According to HSE06, KPN2 in Fd-3m has a calculated E$_{gap}$ of 3.89 eV.

According to GFN1-xTB (tight binding), TaNb$_{10}$ in C2/m ((001) biaxial strain, ε = +1.5%) has an E$_{strain}$ of 4.464 meV atom⁻¹ and an avg. in-plane stress (+ = tension) of 2.079 GPa.

According to HSE06, GeBiTe$_3$ in P2$_1$/m has a N(E) within ~0.2 eV of E$_F$ of 0.397 states/eV per atom.

At the PBEsol level, Au$_6$Pd$_2$Sn$_3$Sb in Pmm2 shows a mass density of 11.97 g cm⁻³, a mean distance to the closest neighbouring atom of 2.802 Å, a unit-cell edge length a of 4.516 Å, a b of 5.826 Å, a c of 9.874 Å and a mean bond length between the Au site and its 10 nearest neighbours of 2.851 Å.

According to HSE06, Sr2GaP2O8F2 in P21/c (-0.75% biaxial strain in the (001) plane) has an average volume per atom of 12.8 Å³ per atom.

At the PBEsol level, Y$_2$Ni$_3$ZnGe$_4$ in P$\bar{4}$m2 (at a pressure of 8 GPa) shows an average volume per atom of 15.1 Å³ per atom.

According to OFR2, Fe$_2$Co$_3$PtNi$_2$ in Pmm2 has a N(E) within ~0.2 eV of E$_F$ of 0.807 states/eV per atom, a spin polarisation in the vicinity of the Fermi level of -62.80 % and a maximum site-projected spin moment of 2.891 μ_B.

At the HSE06 level, FeAgO4 in I-4 (+1.6% biaxial strain in the (100) plane, other dimensions held) shows a maximum site-projected spin moment of 1.453 μ_B.

According to HSE06, IrAg$_2$CuAl$_4$ in P3m1 ((0001) biaxial strain, ε = +1.5%) has a N(E) within ~0.2 eV of E$_F$ of 0.193 states/eV per atom.

According to WC, ZrPdSi in P6$_3$mc has a N(E) within ~0.2 eV of E$_F$ of 0.278 states/eV per atom.

According to PBEsol, InSiO$_3$ in P$\bar{3}$1m ([1$\bar{1}$00] axis strained uniaxially by -2%) has an electron effective mass m* of 0.32 m_e.

At the r2SCAN+D3(BJ) level, PtN$_2$O$_2$ in R$\bar{3}$m shows a threshold energy for strong absorption (10 per micrometer) of 2.577 eV, a R at 589 nm of 20.15 %, a real refractive index (589 nm) of 2.629, an imaginary part of the refractive index at 589 nm of 0.000, a real refractive index (193 nm) of 1.926 and an imaginary part of the refractive index at 193 nm of 0.893.

At the EAM (force field) level, Fe$_2$CoPd in I4/mmm (remark: without LO-TO splitting) shows an ω$_{max}$(Γ) of 258 cm^-1.

At the PBEsol level, ErZrBi in P4/nmm shows an average volume per atom of 26.4 Å³ per atom.

At the HSE06+D3 level, As$_2$Se$_3$ in C2/m (at a pressure of 1.5 GPa) shows a largest Se–ligand distance in the first coordination shell of 2.801 Å and a relative volume change of -5.931 %.

According to HSE06, LaGa$_2$ in P6/mmm (+2% [1$\bar{1}$00] uniaxial strain, lateral dimensions fixed) has a calculated E$_{gap}$ of 0.00 eV. In experiments on unstrained LaGa2 (P6/mmm), the band gap is 0 eV (a metal, no gap).